[PBEsol] ScZrTaV (space group No. 25), biaxially strained by +2.25% in the (001) plane, cell otherwise fixed: ⟨dNN⟩ = 2.889 Å, shortest V–neighbor distance in the first coordination shell = 2.879 Å, longest V bond length in the first coordination shell = 3.435 Å
[PBE] PdO2 (space group No. 141), uniaxially strained by -1.5% along [001], zero transverse strain: ⟨dNN⟩ = 1.977 Å, shortest O–neighbor distance in the first coordination shell = 1.977 Å, longest O bond length in the first coordination shell = 2.035 Å
[PBEsol] YScIn2N4 (space group No. 47), uniaxially strained by +3% along [001], zero transverse strain: ⟨dNN⟩ = 2.323 Å, shortest N–neighbor distance in the first coordination shell = 2.294 Å, longest N bond length in the first coordination shell = 2.429 Å
[r2SCAN] LaPd2Ge2 (space group No. 139), uniaxially strained by -4.5% along [001], zero transverse strain: ⟨dNN⟩ = 2.621 Å, shortest La–neighbor distance in the first coordination shell = 3.264 Å, longest La bond length in the first coordination shell = 3.327 Å
[PBE+D3(BJ)] GeSi4C7 (space group No. 174), [11-20]–[1-100] shear strain: +1.5%: ⟨dNN⟩ = 1.672 Å, shortest Ge–neighbor distance in the first coordination shell = 1.940 Å, longest Ge bond length in the first coordination shell = 1.956 Å
[PBEsol] HfZr2TiO8 (space group No. 21), [010]–[100] shear strain: +4.5%: ⟨dNN⟩ = 2.006 Å, shortest Hf–neighbor distance in the first coordination shell = 2.066 Å, longest Hf bond length in the first coordination shell = 2.075 Å
[r2SCAN] Nb3WO8 (space group No. 12), biaxially strained by -2.25% in the (001) plane, cell otherwise fixed: ⟨dNN⟩ = 1.968 Å, shortest O–neighbor distance in the first coordination shell = 1.928 Å, longest O bond length in the first coordination shell = 2.067 Å
[PBE] GeSe, nanosheet, biaxial strain ε∥ = +3%: ⟨dNN⟩ = 2.530 Å, distance between the outermost atomic planes = 2.541 Å, shortest Se–neighbor distance in the first coordination shell = 2.530 Å, longest Se bond length in the first coordination shell = 2.687 Å
[PBEsol] ordered Mg0.75Zn0.25S (space group No. 221), biaxially strained by -2.25% in the (001) plane, cell otherwise fixed: ⟨dNN⟩ = 2.512 Å, shortest Mg–neighbor distance in the first coordination shell = 2.512 Å, longest Mg bond length in the first coordination shell = 2.570 Å
[PBEsol] LiMnAs (space group No. 129), biaxially strained by +1% in the (001) plane, cell otherwise fixed: ⟨dNN⟩ = 2.532 Å, shortest Mn–neighbor distance in the first coordination shell = 2.483 Å, longest Mn bond length in the first coordination shell = 2.483 Å
[r2SCAN] SiGe (space group Pmm2), on the lattice of SiSn: ⟨dNN⟩ = 2.575 Å, mean Ge-site bond distance (CN = 4) = 2.615 Å
[PBEsol] SnSeTe, nanosheet, biaxial strain ε∥ = +1.2%: ⟨dNN⟩ = 2.808 Å, distance between the outermost atomic planes = 3.354 Å, shortest Sn–neighbor distance in the first coordination shell = 2.753 Å, longest Sn bond length in the first coordination shell = 2.916 Å
[PBEsol] Ag2AuSn (space group No. 25), lattice fixed to that of Ag2CuSn: ⟨dNN⟩ = 2.842 Å, mean Au-site bond distance (CN = 12) = 2.875 Å
[PBE+D3(BJ)] TaZrS4 (space group No. 187), lattice fixed to that of TaMoS4: ⟨dNN⟩ = 2.472 Å, mean Zr-site bond distance (CN = 6) = 2.494 Å
[PBEsol] InS (space group No. 225), lattice fixed to that of GdS: ⟨dNN⟩ = 2.760 Å, mean In-site bond distance (CN = 6) = 2.760 Å
[PBEsol] BaSrHf2O6 (space group No. 225), lattice fixed to that of BaSrTi2O6: ⟨dNN⟩ = 2.131 Å, mean Hf-site bond distance (CN = 6) = 1.968 Å
[PBEsol] VNbC2 (space group No. 187), lattice fixed to that of TaNbC2: ⟨dNN⟩ = 2.125 Å, mean V-site bond distance (CN = 5) = 2.154 Å
[PBEsol] YAlN2 (space group P-4m2), on the lattice of YGaN2: ⟨dNN⟩ = 2.055 Å, mean Al-site bond distance (CN = 4) = 1.993 Å
[PBEsol] ordered Sc0.25In0.75N (space group No. 221), biaxially strained by -4.5% in the (001) plane, cell otherwise fixed: ⟨dNN⟩ = 2.203 Å, shortest N–neighbor distance in the first coordination shell = 2.203 Å, longest N bond length in the first coordination shell = 2.307 Å
[rev-vdW-DF2] ordered W0.5Mo0.5Te2 (space group No. 164), biaxially strained by +2% in the (0001) plane, cell otherwise fixed: ⟨dNN⟩ = 2.748 Å, shortest W–neighbor distance in the first coordination shell = 2.750 Å, longest W bond length in the first coordination shell = 2.750 Å
[PBEsol] ordered Sn0.5Ge0.25Si0.25 (space group No. 25), biaxially strained by +3% in the (001) plane, cell otherwise fixed: ⟨dNN⟩ = 2.605 Å, shortest Sn–neighbor distance in the first coordination shell = 2.651 Å, longest Sn bond length in the first coordination shell = 2.810 Å
[PBE+D3(BJ)] InGa3TeSe3 (space group No. 156), [1-100]–[11-20] shear strain: +1.2%: ⟨dNN⟩ = 2.540 Å, shortest Te–neighbor distance in the first coordination shell = 2.632 Å, longest Te bond length in the first coordination shell = 2.636 Å
[PBEsol] GeTi2O6 (space group C2): ⟨dNN⟩ = 1.771 Å, lattice parameter along the a axis = 9.253 Å, mean Ge-site bond distance (CN = 4) = 1.749 Å
[r2SCAN] InGa3Al2N6 (space group Cm), +2% biaxial strain in the (001) plane, other dimensions held: ⟨dNN⟩ = 1.950 Å, shortest Ga–neighbor distance in the first coordination shell = 1.928 Å, longest Ga bond length in the first coordination shell = 2.032 Å